Computed values

At the PBEsol+DMFT level, V2FePd5 (P-4m2) shows a largest persistent d-electron local moment in the paramagnet of 2.024 μB and a maximum instantaneous local moment of a d shell of 2.486 μB.

At the PBEsol+DMFT level, Mn3FeB3C (#6) (+1.6% biaxial strain parallel to (001)) shows a largest persistent d-electron local moment in the paramagnet of 1.204 μB, a maximum instantaneous local moment of a d shell of 2.218 μB and a quasiparticle mass enhancement 1/Z of 2.518.

According to PBEsol+DMFT, LaNi7O12 (#204) has a largest persistent d-electron local moment in the paramagnet of 1.115 μB and a maximum instantaneous local moment of a d shell of 1.434 μB.

According to PBEsol+DMFT, VMn2 (#227) has a largest persistent d-electron local moment in the paramagnet of 0.422 μB, a maximum instantaneous local moment of a d shell of 1.997 μB and a quasiparticle mass enhancement 1/Z of 1.450.

At the PBEsol+DMFT level, CoAl2 (#139) shows a largest persistent d-electron local moment in the paramagnet of 0.252 μB, a maximum instantaneous local moment of a d shell of 1.331 μB and a quasiparticle mass enhancement 1/Z of 1.481.

According to PBEsol+DMFT, MgMnIr2 (#166) has a largest persistent d-electron local moment in the paramagnet of 3.310 μB and a maximum instantaneous local moment of a d shell of 3.531 μB.

At the PBEsol+DMFT level, Ba2CoZnO2S2 (#156) shows a largest persistent d-electron local moment in the paramagnet of 2.821 μB and a maximum instantaneous local moment of a d shell of 2.858 μB.

At the PBEsol+DMFT level, CaCrIrGe2 (#119) shows a largest persistent d-electron local moment in the paramagnet of 2.774 μB and a maximum instantaneous local moment of a d shell of 3.205 μB.